Computed values

We ran MACE-MPA-0 (machine-learned potential) on fluorite-type CoSi2 (space group Fm-3m) (remark: without LO-TO splitting) and found that its ω_max(Γ) is 316 cm-1.
We ran SevenNet-0 (machine-learned potential) on AlMg (space group P2/m, no. 10) (+0.5% uniaxial strain parallel to [001]) and found that its atomic volume is 19.8 Å³ per atom.
When Al₂As₃Ga (space group I4̄m2, no. 119) ((001) biaxial strain, ε = -2%) is calculated with PBE (remark: without LO-TO splitting), the ω_max(Γ) is 388 cm-1.
When Co₃GeSi₂Ti₃ (space group P6̄2m, no. 189) (external pressure of 3 GPa) is calculated with LDA, the atomic volume is 12.3 Å³ per atom.
We ran vdW-DF-C09 on SbNbAs2Cl2 (space group P3m1) and found that its DOS within ~0.2 eV of E_F is 0.682 states/eV per atom.
We ran LDA on Ce₃Ga (space group Pm3̄m, no. 221) and found that its lattice parameter a is 4.474 Å, its density ρ is 9.089 g/cm^3, its mean NN distance is 3.163 Å, its shortest Ga nearest-neighbour distance is 3.163 Å and its d_max from Ga to its first coordination shell is 3.163 Å.
We ran PET-OMat-S (machine-learned potential) on ordered Ge₀.₂Si₀.₈C (space group I4̄, no. 82) and found that its atomic volume is 10.8 Å³ per atom.
When CGe₂Si₂Sn (space group Cm, no. 8) is calculated with PBE, the shortest Sn nearest-neighbour distance is 2.259 Å and the d_max from Sn to its first coordination shell is 2.259 Å.